Calculations on a free pair of neutral magnesium and rubidium atoms (spin treatment: unrestricted, state: lowest found) with scalar-relativistic r2SCAN yield a net unpaired electron count at an internuclear distance of 1.8 Å of 1, a net unpaired electron count at an internuclear distance of 2 Å of 1, a net unpaired electron count at an internuclear distance of 2.2 Å of 1, a net unpaired electron count at an internuclear distance of 2.4 Å of 1, a net unpaired electron count at an internuclear distance of 2.6 Å of 1 and a net unpaired electron count at an internuclear distance of 2.8 Å of 1.

Calculations on the reaction Rh(cod)(Cp)* + O* → Rh(cyclo[CCHCHCHCH])(cod)* + OH* on Rh(111) (cod: 1,5-cyclooctadiene) with r2SCAN+rVV10//rev-vdW-DF2 (remark: this method puts whole depositions too far uphill; the slab's lower magnetic state isn't used) yield a ΔE_rxn (species adsorbed separately) of -1.80 eV.

Calculations on an In atom (bonded to 3 N) of gaseous tris(dimethylamido)indium (In(NMe2)3) (isolated molecular species) with HSE06 ΔSCF on r2SCAN+rVV10 geometries (remark: its lab check passed, but lacked some of these elements; its calibration, in a metal, may not carry over) yield an In 3d5/2 binding energy (referenced to the vacuum level, calibrated to one measured line) of 450.22 eV.

Calculations on the H-C pair (H(i)–C(O)) in low quartz (SiO2) (charge -1, C1 symmetry, local vibrational mode: the highest of 2, mainly a stretch of C-H) with HSE06 at r2SCAN's lattice yield a mode frequency (harmonic) of 3218 cm⁻¹.

With PBEsol ΔSCF on r2SCAN+rVV10 geometries, we obtain for a C atom (bonded to 3 H and C; 4.3 Å above the adsorbate-free surface's top heavy atom) of intact adsorbed tBuCOOH on bare, unpassivated (100) TiN (adsorbate coverage of 0.86 per nm²) (remark: its lab check passed, but had no case like this; at best metastable, as a reacted form is lower; the hole is probably overscreened in this small cell; a charge-transfer final state, so the main line may lie higher) a C 1s BE (vs. EF, one-point calibration to experiment) of 285.96 eV.

Calculations on the (311) twin in C54-TiSi2 (cell axes named in order of increasing length, a, b, c) with r²SCAN (remark: not checked against measurements) yield an interfacial energy of the grain boundary of 1.215 J/m2 and an excess volume per unit area of 0.20 angstrom.

Calculations on the dissociative (e,2e) ionization of gas-phase In(NH2)3 to NH2⁺ and neutral In(NH2)2 with B2GP-PLYP-D3(BJ)//ωB97X-D3(BJ) (remark: not checked against measurements) yield a minimum energy thermochemically required for the reaction at 0 K of 14.08 eV.

Calculations on the gas-phase dissociation CrOBr⁻ → CrBr⁻ + O with ωB97M-V//ωB97X-D3(BJ) (remark: not checked against measurements; unsure, as CCSD(T) disagrees; a ground state's spin is unsure) yield a ΔE_diss(0 K) of 5.47 eV.

With HSE06-D3(BJ)//r2SCAN+rVV10, we obtain for the reaction Hf(NH2)* + 3 F* → Hf vacancy + HfF3(NH2)(g) at a top Hf atom (originally bonded to already come out onto the surface, 6.3 Å from its site, and has 6 F) on fluorinated (-111)-oriented slab of monoclinic HfO2 with 18.3 × 10¹⁴ fluorine atoms per cm² (rebuilt surface geometry, in-plane cell area 1.31 nm²) (remark: not checked against measurements; the surface has many rebuilt forms, and lower ones may exist; the surface is metastable, as it has a lower form) a desorption energy of the volatile etch product of 2.98 eV.

With r2SCAN with spin–orbit coupling, we obtain for W2NiP3 (space group C2/m) (r2SCAN structure, axes b < c < a) an average Fermi velocity of 3.40 ×10⁵ m/s.

Calculations on the reaction Si-O + H2 → Si-H + H-O of one molecule with one Si-O bond in porous OSG (SiCOH) network of composition Si27C18O45H54 with three Si atoms for every two methyl groups (mean value for 3 representative bonds) with PBE0-D3(BJ) on r2SCAN+rVV10 geometries (remark: barely checked against measurements; the glass is a bond-switching model; probably about 0.2 eV too low, to judge by coupled cluster on molecules) yield a relative TS energy ΔETS (w.r.t. the gas-phase reactant and guest-free glass) of 2.68 eV and an activation energy Ea from the lowest-energy pre-reaction state at the bond of 2.78 eV.

Calculations on the reaction WF6 → WF5* + F* (dissociative adsorption) on Mo(110) surface, no adsorbates or surface termination groups (lateral cell area of 1.12 nm²) with r2SCAN+rVV10 (remark: other bonds change too; the saddle covers only a later part of the step) yield a ΔZPE of the activation barrier, relative to the path's initial state of -0.01 eV and a ZPE contribution to the saddle-point energy relative to the separated reactants of -0.03 eV.

Calculations on Pd on Si's site in 3C-SiC (space group F-43m) (charge +2, no free-carrier scattering, 1e20 defects/cm³) with r2SCAN + T-matrix and Boltzmann transport (remark: this method missed its lab check on dopants that give free carriers; may not be converged in the phonon mesh) yield a lattice thermal conductivity at room temperature with defect scattering from the mass difference only of 220 W/(m·K).

Calculations on CH3OH* + Cl* → CH3O* + HCl* on Ru(0001) with RPBE//rev-vdW-DF2 (remark: only an estimate, as no saddle converged) yield a ΔE‡ from the separately adsorbed reactants of 1.52 eV.

Calculations on gaseous SiCl(NH3) (name: amminechlorosilicon) with CCSD(T)//ωB97X-D3(BJ) (remark: not checked against measurements) yield a vertical IE of 6.31 eV, an adiabatic ionisation energy of 6.15 eV, an adiabatic electron affinity EA_ad (anion fragments into a weakly bound complex) of 0.64 eV and a VDE of the anion (dissociated into weakly bound fragments) of 1.63 eV.

With LDA on r2SCAN+rVV10 geometries, we obtain for a shorted capacitor of tetragonal (P4mm) PbTiO3 (001) between RuO2-ended SrRuO3(001) electrodes (17 cation planes thick, ending in PbO, cubic perovskite SrRuO3 strained to fit the film, abrupt single-domain model, with Sr in place of all the outermost cations at its top interface, polarized away from the top interface) (remark: not checked against measurements; sensitive to spin; a band edge is near the Fermi level in r2SCAN+rVV10, so carriers may spill into the film) a through-thickness electric field in the film (positive along P, negative against it) of -4.1 MV/cm.

With rev-vdW-DF2 on r2SCAN+rVV10 geometries, we obtain for one Ca atom on free-standing monolayer 1H-MoS2 with one Mo vacancy (remark: not checked against measurements; a trap on the path costs more to leave; assumes that the spin changes freely; leaving the opening costs more) a penetration barrier through the sheet from the landing site of 0.47 eV.

Calculations on Al(CH3)2F on Al/Rh-terminated RhAl(110) with r2SCAN+rVV10//rev-vdW-DF2 (remark: the same calculation in rev-vdW-DF2 missed its lab check on binding energies) yield an adsorption Gibbs free energy ΔG_ads(T, p) at T = 200 °C and p = 10 Pa, harmonic approximation of -0.59 eV, an adsorption Gibbs free energy ΔG_ads(T, p) at T = 300 °C and p = 10 Pa, harmonic approximation of -0.30 eV and an adsorption Gibbs free energy ΔG_ads(T, p) at T = 400 °C and p = 10 Pa, harmonic approximation of -0.02 eV.

Calculations on a self-supporting film (orientation (100), thickness 0.61 nm) of ScAl3 (space group #221) (3-atomic-layer slab, Al termination on both surfaces, ordered N overlayer adsorbed on the upper one at a coverage of 6 atoms/nm², 300 K, current ∥ [010]) with RPBE on rescaled r2SCAN geometries (remark: not checked against measurements) yield a ballistic electrical conductance per unit width with a rigid -0.2 eV shift of the Fermi level of 4.38 G₀/nm, a ballistic electrical conductance per unit width with a rigid -0.1 eV shift of the Fermi level of 3.45 G₀/nm, a ballistic electrical conductance per unit width with a rigid +0.1 eV shift of the Fermi level of 2.77 G₀/nm and a ballistic electrical conductance per unit width with a rigid +0.2 eV shift of the Fermi level of 3.02 G₀/nm.

With ωB97M-V//r2SCAN+rVV10, we obtain for the reaction O-H* + AlMe2(OiPr) → O-AlMe2* + iPrOH (AlMe2(OiPr) = isopropoxodimethylaluminium) at a full inhibitor layer of acetylacetone (enol) (bound by Hacac + OH* → C5H7O2* + H2O; 3.6 per nm²), less one molecule per cell, on amorphous Al2O3 with 7.2 OH per nm² (1.11 nm² cell) (remark: not checked against measurements; one patch of a glass that a learned potential made; the slab has a lower form) an overall reaction energy, separated reactants to separated products of -1.12 eV.

With r2SCAN-D4//ωB97X-D3(BJ), we obtain for dissociative electron ionisation of an isolated TaHCl4 molecule giving neutral TaHCl3, Cl⁺ and 2 outgoing electrons (remark: not checked against measurements) a minimum energy thermochemically required for the reaction at 0 K of 17.15 eV.

Calculations on dissociative electron ionisation of an isolated SbFCl molecule giving neutral SbF, Cl⁺ and 2 outgoing electrons with PBE0-D3(BJ)//ωB97X-D3(BJ) (remark: not checked against measurements) yield a minimum energy thermochemically required for the reaction at 0 K of 16.33 eV.

Calculations on the reaction SiCl3CH3* → CH3* + SiCl3* on Si-terminated CoSi2(111) with harmonic transition-state theory on r2SCAN+rVV10//rev-vdW-DF2 (remark: the same calculation in rev-vdW-DF2 missed its lab check on barriers; a structure isn't fully relaxed) yield a base-10 logarithm of the forward reaction rate constant in s⁻¹ at 200 °C of -8.5, a base-10 logarithm of the forward reaction rate constant in s⁻¹ at 300 °C of -4.7, a base-10 logarithm of the forward reaction rate constant in s⁻¹ at 400 °C of -2.1, a log10 of the site-normalized backward rate constant in s⁻¹ at unit coverages, 300 °C of -10.8 and a log10 of the reactive sticking coefficient at 300 °C of -17.5.

With r2SCAN-D4//ωB97X-D3(BJ), we obtain for the gas-phase dissociative ionization e⁻ + Si(O)HMe → Si(O)H⁺ (rearranged) + CH3 + 2 e⁻ (remark: not checked against measurements) a minimum energy thermochemically required for the reaction at 0 K of 9.94 eV.